La2Ir3PtGa4 in P-4m2 / r2SCAN / lightness in the CIE L*a*b* color space 77 / colour parameter a* -3 / CIELAB b* -2 / colour coordinate C* (CIELAB) 3
RaSr3Pd2O4F4 in P4mm / r2SCAN / electronic DOS at the Fermi energy 0.23 per eV per atom
KPu(PO₄)₂ in C2/m / r2SCAN shifted to the HSE06 gap / theoretical offset of the absorption onset above the band gap 0.11 eV / direct optical absorption onset E_onset at 10 μm⁻¹ 2.93 eV / absorption coefficient at 589 nm from direct transitions 0.00 per μm / maximum theoretical PV efficiency for a 0.5-micrometer-thick absorber (direct absorption only) 16.7 %
MnIn₂SbO₈ in Cmmm, 121Sb Mössbauer spectrum / r2SCAN / Sb Mössbauer isomer shift with respect to InSb 7.82 mm/s / electric quadrupole interaction parameter eQV_zz for antimony -5.32 mm/s / principal EFG component Vzz at the Sb site 12.1 ×10²¹ V/m² / EFG asymmetry parameter η at the Sb site 0.71
RuZn₇ in Fm-3m / r2SCAN / unscreened plasma energy of the conduction electrons 5.01 eV / ħω of the lowest plasmon 13.63 eV / solar absorptance αs (opaque) 40 % / visible transmittance T_vis at a film thickness of 10 nm 12 % / mean imaginary dielectric constant ε₂ due to interband transitions at wavelengths of 800 to 2500 nm 28
Ba₂EuTe₃ in P-3m1 / r2SCAN+rVV10 / cell volume per atom 40.2 Å3/atom
In₃IBrCl in P2₁/m / r2SCAN+rVV10 / formation energy from the elements -0.74 eV per atom
IrPtZn2 in P4/mmm / r2SCAN / width of the hyperbolic region 0.00 eV / mean imaginary dielectric constant ε₂ due to interband transitions at wavelengths of 800 to 2500 nm 24
LaTaRu in P4/nmm / r2SCAN / number of electrons in occupied 4d states per Ru atom 7.3 / Ru 4d-band center vs. EF (occupied states) -2.61 eV
rock-salt praseodymium nitride in Fm-3m / r2SCAN (remark: 4f levels left out) / linear pressure coefficient of Eg -11.9 meV/GPa / theoretical dE_g/d ln V 1.69 eV / theoretical hydrostatic deformation potential of the lowest direct gap (dE/d ln V) 2.94 eV / bulk modulus (K) 142 GPa
CsSrRuCl₆ in P312 / r2SCAN+rVV10 / effective mass of conduction electrons within the a–b plane 38 m0
B2 TiOs in Pm-3m / r2SCAN / nearest-neighbour Ti–Os distance 2.67 Å
Ag6InBi in Pmm2 / r2SCAN / Fermi-level density of states g(EF) in the presence of SOC 0.28 per eV per atom
La₂PI₂ in P-3m1 / r2SCAN+rVV10 / number of electrons in occupied 5d states per La atom 2.0 / number of electrons in occupied 4f states per La atom 0.2 / La 4f-band center vs. EF (occupied states) -2.55 eV / number of electrons in occupied 3p states per P atom 3.8 / P 3p-band center vs. EF (occupied states) -2.62 eV / number of electrons in occupied 5p states per I atom 5.2
BaV₂Cl₆ in P-31m / r2SCAN+U+rVV10 shifted to the HSE06 gap / zero-frequency electronic refractive index 1.75 / ε∞ 3.06 / n(589 nm) 1.78 / Δn (long-wavelength limit) 0.006 / double refraction for 589 nm light 0.007 / Abbe number (νd) 41
LiRh(CO₃)₂ in R-3 / r2SCAN / principal EFG component Vzz at the Li site -0.075 ×10²¹ V/m² / EFG asymmetry parameter η at the Li site 0.00 / absolute value of the nuclear quadrupole coupling constant of lithium 0.072 MHz / highest pure quadrupole resonance frequency of lithium 0.036 MHz / principal EFG component Vzz at the Rh site -0.42 ×10²¹ V/m² / EFG asymmetry parameter η at the Rh site 0.00
Y₂ZrAg in P4/mmm / r2SCAN / ε1 at 633 nm -6.5 / imaginary permittivity ε″ at 633 nm 19
CsGaAsH in P3m1 / r2SCAN+rVV10 / n-type DOS effective mass 0.15 m0 / effective conduction band density of states (300 K) 1.5e+18 per cm³ / ΔE to next CB 1.64 eV / hole effective mass 0.62 m0 / valence band DOS mass 2.3 m0 / valence band effective density of states Nv at 300 K 8.7e+19 per cm³
Ra₃OsO₇ in P4/mbm / HSE06 / theoretical min. direct gap 1.01 eV
Pd₂Ag in C2/m / r2SCAN / interband part of Im ε(ω) at a photon energy of 3 eV 11 / interband part of Im ε(ω) at a photon energy of 5 eV 5.1
CaCuScTe₂Se in Cmcm / r2SCAN / energy separation between the two highest valence bands 0.00 eV
KAg₂ReBr₈ in P-1 / HSE06 / theoretical band-gap energy 0.53 eV
ZnH₂C₄O₄ in C2/c / r2SCAN shifted to the HSE06 gap / 589 nm refractive index for polarization 52° off the c-axis 1.59 / index of refraction along b at a wavelength of 589 nm 1.67 / refractive index at 589 nm in a direction 38° from the a axis 1.93
RbBeSnCl₅ in C2/c / r2SCAN+rVV10 shifted to the HSE06 gap / zero-frequency electronic refractive index 1.83 / ε∞ 3.35 / n(589 nm) 1.89 / Δn (long-wavelength limit) 0.038 / double refraction for 589 nm light 0.040 / Abbe number (νd) 19
Cs₈At₃Br₄ in C2/m / r2SCAN+rVV10 / electron count per formula unit in the interstitial region 0.41
NaMnVO4 in Pnma / r2SCAN+U / bulk modulus K 86 GPa
Mg3Rh2P2 in Pbcm / r2SCAN / plasma frequency 2.65 eV / root mean square (RMS) electron velocity on the Fermi surface 3.94 ×10⁵ m/s / λ × ρ0 30.0 ×10⁻¹⁶ Ω m² / smallest intraband plasma frequency 2.10 eV / max. plasma freq. 3.23 eV / product of resistivity and electron mean free path along the most favourable axis 21.8 ×10⁻¹⁶ Ω m²
ordered W₀.₅Mo₀.₅Se₂ in P-3m1 / r2SCAN+rVV10 / shear elastic modulus 36.5 GPa / elastic modulus (E) 88.5 GPa / Poisson's ratio 0.21 / density 7.98 g/cm3 / bulk modulus (K) 38.9 GPa / universal anisotropic index 4.2
YSc₃Rh in Pmmn / r2SCAN / nearest-neighbour Sc–Rh distance 2.52 Å / nearest-neighbour Y–Rh distance 3.08 Å
Na3Cd2NpSe6 in C2/m / r2SCAN+rVV10 / principal EFG component Vzz at the Cd site 0.24 ×10²¹ V/m² / EFG asymmetry parameter η at the Cd site 0.40
Cu₂MnTe₃ in P2₁/m / r2SCAN+rVV10 / magnetization 0.29 T / Fermi-level spin polarization 52 %
MgPdZn₂ in I4/mmm / r2SCAN / shear elastic modulus 43.5 GPa / elastic modulus (E) 115 GPa / Poisson's ratio 0.32 / density 7.35 g/cm3 / bulk modulus (K) 106 GPa / universal anisotropic index 4.8